Calculated properties

compound, space group, system, method, magnetic moment [μB per atom]
V2Sn3S8Se2, P3m1, -3% biaxial strain in the (0001) plane, DFT-r2SCAN, 0.1
CuSnF6, "P-1, no. 2", -, DFT-r2SCAN, 0.1